Computed values

* bare Co(0001), surface Co atom (bonded to 9 Co, and to Sn of the adsorbate; level with the adsorbate-free surface's top heavy atom; one of 2 alike) beside reacted SnCl4 (split into Sn (on Co) and 4 × Cl (on Co)), coverage 1.19 per nm²: PBEsol ΔSCF on r2SCAN+rVV10 geometries (remark: its lab check passed, but had no case like this; other products may be lower; about the mean of a spin-split line) E_B(Co 2p3/2) − E_B(substrate Co 2p3/2) -0.15 eV